compound; space group; method; volume per atom [Å3/atom]
BaIrO₄; C2/c, No. 15; optPBE-vdW; 16.8